Computed values

| Crystal | Space group | System | Theory | Result |
|---|---|---|---|---|
| LaZnGa | P63mc | - | rMS-RPBEl | density of states within about 0.2 eV of the Fermi level 0.163 states/eV per atom |
| Ni8Al | I4/mmm | - | DFT-r2SCAN | density of states within about 0.2 eV of the Fermi level 0.937 states/eV per atom; spin polarisation near the Fermi level -61.02 %; largest spin moment on one atom 0.543 μB |
| A15 V3Si | Pm-3n | - | optB86b-vdW | density of states within about 0.2 eV of the Fermi level 1.565 states/eV per atom |
| Lu4SnSiS2 | I-4m2 | fixed Y4SnSiS2 cell | DFT-PBEsol | density of states within about 0.2 eV of the Fermi level 0.215 states/eV per atom |
| NbSn2SSe5 | P3m1 | 3 GPa | rev-vdW-DF2 | density of states within about 0.2 eV of the Fermi level 0.270 states/eV per atom |
| Ge3Si3C4 | Imm2 | +1.5% shear strain between [010] and [100] | GFN1-xTB (tight binding) | density of states within about 0.2 eV of the Fermi level 0.130 states/eV per atom; energy relative to the unstrained cell 0.573 meV/atom; shear stress 0.887 GPa |
| Na2Cd2GeSn | P-6m2 | on the lattice of Na2Zn2GeSn | DFT-r2SCAN | density of states within about 0.2 eV of the Fermi level 0.320 states/eV per atom |
| Sc6ZrTa | Pmm2 | - | SOGGA11 | density of states within about 0.2 eV of the Fermi level 1.453 states/eV per atom |
| Fe3Pd5 | P4/mmm | - | DFT-r2SCAN | density of states within about 0.2 eV of the Fermi level 0.580 states/eV per atom; spin polarisation near the Fermi level -58.67 %; largest spin moment on one atom 3.254 μB |
| barium digermanide (BaGe2) | P-3m1 | fixed BaSi2 cell | DFT-PBEsol | density of states within about 0.2 eV of the Fermi level 0.167 states/eV per atom; mean Fermi velocity 5.348 10⁵ m/s |
| AgAl2S4 | P-42m | +1.5% biaxial strain in the (001) plane, other dimensions held | r²SCAN+D3(BJ)-ATM | density of states within about 0.2 eV of the Fermi level 0.651 states/eV per atom; energy relative to the unstrained cell 3.780 meV/atom; mean in-plane stress, positive in tension 1.710 GPa |
| Fe3Ir | P63/mmc | +1.5% biaxial strain in the (0001) plane | WC | density of states within about 0.2 eV of the Fermi level 1.252 states/eV per atom |
| NbWSe4 | Pm | - | HSE06+D3(BJ) | density of states within about 0.2 eV of the Fermi level 0.306 states/eV per atom |
| Co2Cu2Ni3 | R3m | - | DFT-PBEsol | density of states within about 0.2 eV of the Fermi level 0.995 states/eV per atom; spin polarisation near the Fermi level -64.27 %; largest spin moment on one atom 1.671 μB |
| Sc2PtCu2 | I4/mmm | -2.4% uniaxial strain along [110], other dimensions held | DFT-r2SCAN | density of states within about 0.2 eV of the Fermi level 0.351 states/eV per atom; energy relative to the unstrained cell 6.924 meV/atom; uniaxial stress, positive in tension -5.921 GPa |
| NbIr2Co | Amm2 | - | vdW-DF2 | density of states within about 0.2 eV of the Fermi level 0.620 states/eV per atom |
| YCuO3 | Pm-3m | fixed LaCuO3 cell | TASK | density of states within about 0.2 eV of the Fermi level 0.207 states/eV per atom |
| CuZr2Sb3 | P-4m2 | - | r²SCAN+rVV10 | density of states within about 0.2 eV of the Fermi level 0.492 states/eV per atom |
| Hf2InO | P63/mmc | - | mBEEF | density of states within about 0.2 eV of the Fermi level 0.549 states/eV per atom |
| Co3CuIn4 | P3m1 | - | AM05+SOC | density of states within about 0.2 eV of the Fermi level 1.162 states/eV per atom; largest spin moment on one atom 1.730 μB; largest orbital moment on one atom, in size 0.130 μB |
| RuCu3Al3 | R3m | - | DFT-PBEsol | density of states within about 0.2 eV of the Fermi level 0.508 states/eV per atom |
| YAg2Ga2 | I4/mmm | - | DFT (LDA) | density of states within about 0.2 eV of the Fermi level 0.540 states/eV per atom |
| SnZn3 | Pm-3m | - | DFT-HSE06 | density of states within about 0.2 eV of the Fermi level 0.339 states/eV per atom |
| Sn2SiGe2 | R3m | biaxially strained by +1.2% in the (0001) plane | DFT-PBEsol | density of states within about 0.2 eV of the Fermi level 0.105 states/eV per atom; energy relative to the unstrained cell 2.506 meV/atom; mean in-plane stress, positive in tension 1.294 GPa |
| BaPdF5 | Immm | biaxially strained by +1% in the (001) plane | OFR2 | density of states within about 0.2 eV of the Fermi level 0.090 states/eV per atom |
| PtAgRu6 | P4/mmm | - | DFT-PBEsol | density of states within about 0.2 eV of the Fermi level 1.250 states/eV per atom; shear modulus (Hill average) 162.8 GPa; Young's modulus (Hill average) 413.3 GPa; elastic constant C11 467.7 GPa; elastic constant C12 221.0 GPa; elastic constant C13 213.1 GPa |
| BaIrGa2 | Cmmm | - | DFT (LDA) | density of states within about 0.2 eV of the Fermi level 0.636 states/eV per atom |
| plutonium diselenide (PuSe2) | P4/nmm | biaxially strained by +1% in the (001) plane | DFT-HSE06 | density of states within about 0.2 eV of the Fermi level 0.160 states/eV per atom; spin polarisation near the Fermi level 19.13 %; largest spin moment on one atom 4.777 μB |
| Li3Ag2Cu | Amm2 | -3% (001) biaxial strain, out-of-plane dimension fixed | DFT-PBEsol | density of states within about 0.2 eV of the Fermi level 0.321 states/eV per atom; energy relative to the unstrained cell 11.30 meV/atom; mean in-plane stress, positive in tension -4.361 GPa |
| Ti4O5 | I4/m | -1% biaxial strain in the (100) plane | DFT-PBEsol | density of states within about 0.2 eV of the Fermi level 0.454 states/eV per atom; energy relative to the unstrained cell 2.106 meV/atom; mean in-plane stress, positive in tension -2.547 GPa |
| A15 Ti3Ir | - | [001] axis strained uniaxially by +2% | BLYP | density of states within about 0.2 eV of the Fermi level 1.423 states/eV per atom |
| ZrCu2Si | P63/mmc | - | DFT-PBEsol | density of states within about 0.2 eV of the Fermi level 0.177 states/eV per atom |